r2SCAN gives the (001) surface plane of Cd₂Ag₂P₃S₉ in No. 12 a surface energy of 0.04 J/m².

r2SCAN predicts that the (001) surface plane of YLaI₄Br₂ in No. 5 has a surface energy of 0.02 J/m².

r2SCAN gives the (110) surface plane of BeLi₂SiC₂ in No. 122 a surface energy of 1.40 J/m².

r2SCAN+U+rVV10 gives the (001) surface of Cu5O5N in P-1 a surface energy of 0.12 J/m².

r2SCAN gives the (213) surface plane of nickel copper silicide (Ni₂CuSi) in No. 139 (nonmagnetic calculation) a surface energy of 1.89 J/m².

r2SCAN predicts that the (100) surface plane of bismuth sesquioxide in No. 114 has a surface energy of 0.39 J/m².

r2SCAN gives the (101) surface plane of Wadsley–Roth Nb₉O₂₅P in No. 82 (remark: may be polar) a surface energy of 1.04 J/m².

r2SCAN predicts that the (11-22) surface of ZrGa2 in P63/mmc has a surface energy of 1.42 J/m².

r2SCAN+rVV10 gives the (0001) surface plane of cobalt tantalum selenide (Co₈TaSe₁₈) in No. 166 (nonmagnetic calculation) a surface energy of 0.25 J/m².

r2SCAN predicts that the (212) surface of Ti4Re2OsPd in P4/mmm has a surface energy of 2.96 J/m².

r2SCAN predicts that the (113) surface plane of intermetallic URh₆Sn in No. 123 has a surface energy of 1.86 J/m².

r2SCAN predicts that the (011̄5) surface plane of intermetallic Sc₂HfTaOs₄ in No. 166 has a surface energy of 2.96 J/m².

r2SCAN+rVV10 gives the (011̄3) surface plane of B₄As₃S₄ in No. 147 (remark: perhaps lowered by a distortion) a surface energy of 0.42 J/m².

r2SCAN+rVV10 predicts that the (0001) surface of In3Se4 in R-3m has a surface energy of 0.14 J/m².

r2SCAN+rVV10 predicts that the (010) surface of GaTeI in Pnma has a surface energy of 0.12 J/m².

r2SCAN+rVV10 gives the (101) surface of Cs2UO4 in Pbam a surface energy of 0.55 J/m².

r2SCAN+rVV10 predicts that the (101̄2) surface plane of intermetallic PdAgBi in No. 194 has a surface energy of 0.71 J/m².

r2SCAN+rVV10 gives the (001) surface plane of NiZnP₂S₆ in No. 9 a surface energy of 0.15 J/m².

r2SCAN predicts that the (213̄4) surface plane of indium gallium oxide (In₃GaO₆) in No. 148 has a surface energy of 1.31 J/m².

r2SCAN predicts that the (111̄) surface plane of lanthanum bismuth oxide (LaBiO₄) in No. 13 has a surface energy of 0.70 J/m².

r2SCAN predicts that the (112̄0) surface plane of intermetallic Pt₂Ga₃ in No. 164 has a surface energy of 1.07 J/m².

r2SCAN gives the (111) surface plane of Al₂Ga₄AuAg₂Li₃O₁₂ in No. 63 a surface energy of 1.44 J/m².

r2SCAN gives the (001) surface of LaBi2O4Cl in P4/mmm a surface energy of 0.37 J/m².

r2SCAN gives the (113) surface plane of intermetallic Pd₅AgAu₃In in No. 129 a surface energy of 1.31 J/m².

r2SCAN predicts that the (110) surface plane of intermetallic CoBe₄Al in No. 216 (nonmagnetic calculation) has a surface energy of 2.76 J/m².

r2SCAN+rVV10 predicts that the (101) surface plane of As₁₅Te₂S₁₆Br₁₅ in No. 1 has a surface energy of 0.17 J/m².

r2SCAN predicts that the (210) surface plane of tetragonal perovskite potassium metaniobate has a surface energy of 0.89 J/m².

r2SCAN predicts that the (101̄6) surface plane of gallium zirconium selenide (Ga₂ZrSe₄) in No. 194 has a surface energy of 0.63 J/m².

PBEsol predicts that the (001) surface of ScTiTaOs4Al in P4/mmm has a surface energy of 3.28 J/m².

r2SCAN+rVV10 gives the (100) surface plane of copper magnesium indium telluride (CuMgInTe₃) in No. 8 (remark: may be polar) a surface energy of 0.52 J/m².

r2SCAN gives the (110) surface plane of cesium strontium iodide (Cs₂SrI₄) in No. 55 a surface energy of 0.15 J/m².

r2SCAN predicts that the (213̄0) surface plane of intermetallic ScNbCoAl₃ in No. 186 has a surface energy of 1.92 J/m².